Simulation summary

1. ordered Mg0.75Zn0.25O [Imm2, orthorhombic]: RPBE harmonic mean of the directional hole effective masses 2.013 m0
2. cubic SZO [Pm-3m, cubic], ε_biax = +1% in the (111) plane: DFT (PBE) harmonic mean of the directional hole effective masses 1.312 m0, strain energy 2.340 meV atom⁻¹, average in-plane stress (σxx + σyy)/2 (tensile > 0) 2.690 GPa
3. NbVO5 [Cm, monoclinic], ε_biax = +1.5% in the (001) plane: rev-vdW-DF2 harmonic mean of the directional hole effective masses 2.186 m0
4. ZrPN3 [Amm2, orthorhombic]: DFT (PBEsol) (remark: doubtful) harmonic mean of the directional hole effective masses 0.873 m0
5. PHF2 [P212121, orthorhombic], ε_biax = -1% in the (001) plane: rev-vdW-DF2 (remark: doubtful) harmonic mean of the directional hole effective masses 1.478 m0
6. ordered W0.5Mo0.5S2, 2D slab, uniaxial strain εyy = -0.75%, y in-plane and ⊥ shortest lattice vector: GFN1-xTB (tight binding) (remark: doubtful) harmonic mean of the directional hole effective masses 1.211 m0
7. ordered Hf0.5Ti0.5O2 [Pmn21, orthorhombic], at 2 GPa: DFT (PBEsol) harmonic mean of the directional hole effective masses 2.026 m0
8. ordered Ga0.75Al0.25As [Cm, monoclinic]: DFT (PBEsol) harmonic mean of the directional hole effective masses 0.129 m0
9. GeSi2 [P-3m1, trigonal], (0001) biaxial strain, ε∥ = +2%, ε⊥ = 0: r2SCAN meta-GGA harmonic mean of the directional hole effective masses 0.204 m0, strain energy 11.55 meV atom⁻¹, average in-plane stress (σxx + σyy)/2 (tensile > 0) 4.192 GPa
10. WMoS2Se2 [Pm]: GFN1-xTB (tight binding) harmonic mean of the directional hole effective masses 0.977 m0, polycrystalline shear modulus in the Voigt-Reuss-Hill approximation 33.94 GPa, modulus of elasticity (Hill average) 84.20 GPa, VRH Poisson's ratio 0.240
11. YLuTa2O8 [P2, monoclinic], ε_biax = +2.4% in the (010) plane: SCAN (remark: doubtful) harmonic mean of the directional hole effective masses 1.630 m0
12. ordered Mg0.25Zn0.75Se [P3m1, trigonal]: WC harmonic mean of the directional hole effective masses 0.299 m0
13. BiSbO3 [R-3, rhombohedral]: DFT (PBEsol) harmonic mean of the directional hole effective masses 1.251 m0
14. BaPbSn2O6 [P4/mmm, tetragonal]: r2SCAN meta-GGA (remark: doubtful) harmonic mean of the directional hole effective masses 1.454 m0
15. CdZnCl4 [I-4]: DFT (PBEsol) harmonic mean of the directional hole effective masses 1.159 m0, polycrystalline shear modulus in the Voigt-Reuss-Hill approximation 4.23 GPa, modulus of elasticity (Hill average) 10.90 GPa, elastic modulus C11 11.06 GPa, elastic modulus C12 4.70 GPa
16. MoSTe [R3m]: TASK harmonic mean of the directional hole effective masses 0.764 m0